Calculated properties

PET-OMAD-S (machine-learned potential) run on Li1 Na1 Nb2 O6 (space group #146), at 2 GPa finished: volume = 11.2 Å3/atom
DFT-r2SCAN run on O4 Ta1 Ti1 (space group #36), at 5 GPa finished: electronic density of states near the Fermi level (within about 0.4 eV) = 0.300 states/eV per atom, spin polarisation near the Fermi level = 83.66 %, maximum atom-resolved spin moment = 0.893 Bohr magnetons
TPSS run on Hf1 O6 Pb2 Ti1 (space group #99) finished: directionally averaged hole effective mass (harmonic mean) = 0.508 m_0
DFT-PBEsol run on As1 Ca1 Cl1 Ti1 (space group #25) finished: volume = 22.7 Å3/atom
PBE+D2 run on TiCo2Al (space group P4/mmm), +3% biaxial strain in the (110) plane finished: calculated band gap = 0.00 eV
HSE06@PBE run on Mo1 Se2, nanosheet, -1% biaxial strain in its plane finished: calculated band gap = 2.00 eV
PBE0@PBE run on InGa2Al3As6 (space group Cm) finished: calculated smallest valence-to-conduction band gap at the same k-point = 2.321 eV
revPBE run on As1 Ga4 Sb3 (space group #8) (remark: doubtful: it includes the strain energy of another functional's geometry) finished: ΔE_f = -0.20 eV/atom
HSE06@PBE run on tetragonal perovskite SrHfO3, +3% biaxial strain in the (001) plane finished: calculated band gap = 5.70 eV; vs lab value: unstrained SrHfO3 (cubic perovskite, Pm-3m): band gap 6.1 eV
PBE+D3(BJ) run on O4 Te3 (space group #47), at 2 GPa (remark: doubtful: the gap is so narrow that the bands may be crossed or inverted) finished: calculated band gap = 0.11 eV
DFT-PBEsol run on Hf1 Nb2 O8 Zr1 (space group #6), -0.75% uniaxial strain along [001] finished: volume = 10.9 Å3/atom
PBE+D3(BJ) run on LaAlSe3 (space group I-4m2) (remark: without LO-TO splitting) finished: top zone-centre optical mode = 338 1/cm